Task: estimate the PET-MAD-S 1.6 (machine-learned potential) result for CaMg2CdTe2Se2 in I4/mmm (remark: doubtful: the cell and its end members may not have kept one structure).
Answer: mixing enthalpy with respect to I4/mmm CaMg2CdSe4 and I4/mmm CaMg2CdTe4 28.14 meV atom⁻¹